{"formula": "wurtzite AlN", "sg": "P63mc", "case": "Au on Al's site, charge -1, spin 1/2, about C3v symmetry, nucleus: Al with 4 N at 1.84 to 1.91 Å, 3.09 Å from the atom with the most spin, mean of 3 alike", "xc": "PBEsol on HSE06 geometries", "quadrupole coupling constant CQ(²⁷Al) [MHz]": -2.99, "∫(ρ↑ − ρ↓) dV over the atom's Voronoi cell [electrons]": 0.006}